First-principles data

At the MACE-MPA-0 (machine-learned potential) level, Sc3PTe2 (No. 15) shows a bulk modulus of 66 GPa.
At the r²SCAN level, PtTeO (No. 123) shows an elastic Debye temperature of 267.1 K.
According to RPA@r2SCAN, SnInCu2Ni2 (No. 187) has a formation energy of -0.1 eV per atom.
At the PET-OMat-S (machine-learned potential) level, Pb4PdPt (No. 123) shows a lowest optical phonon at the zone centre (negative if imaginary) of 33.83 cm⁻¹.
At the SOGGA11 level, vanadium ditelluride (No. 186) (at 2 GPa) shows a density of states within about 0.2 eV of the Fermi level of 0.892 states/eV per atom.
At the r2SCAN+rVV10 level, Mg3ZnO4 (Cmmm) (on the lattice of Mg3MnO4) (remark: doubtful) shows a hole mass (harmonic mean over directions) of 1.651 m_e.
At the r²SCAN level, Pb3GaPd2 (No. 42) shows a formation energy of -0.2 eV per atom.
According to GGA-PBEsol, CaLaMg4Cu4 (P-1) has a volume of 21 Å³ per atom.
According to GGA-PBEsol, NiAuF6 (No. 143) has a formation energy of -1.2 eV per atom.
At the HSE12s+SOC level, Ga2Al5N4Bi3 (No. 160) shows a calculated band gap of 0.0 eV.
According to r²SCAN, TiCu2BeSe4 (No. 121) has an electron effective mass of 1.90 electron masses.
At the mTASK level, ordered SnS0.4Se0.2Te0.4 (No. 107) shows an electron effective mass of 0.18 electron masses.